We ran r²SCAN+rVV10 on BiSb3Te6 in Cm, no. 8 and found that its convex hull distance ΔE_hull is 1 meV/atom.
When C on N's site next to O on N's site in beta-Si3N4 in P63/m is calculated with hybrid DFT (HSE06) (remark: the host may rearrange around C_N–O_N(-2); the host may rearrange around O_N(-1)), the binding energy of the complex ((C(N)-O(N))²⁻ formed from C(N)⁻ + O(N)⁻, energy released on pairing) is -0.37 eV.
We ran r²SCAN+rVV10 on SmTe3 in Cmcm, no. 63 and found that its luminous transmittance T_lum for a 10 nm thin film is 57 %.
We ran r²SCAN+rVV10 on InGa2Sb3 in Cc, no. 9 and found that its root mean square displacement (RMSD) of Sb along the crystallographic a axis at 298 K is 0.103 angstrom, its root-mean-square displacement of antimony atoms along b at 298 K is 0.103 angstrom and its root mean square atomic displacement (Sb, ∥ c, 298 K) is 0.103 angstrom.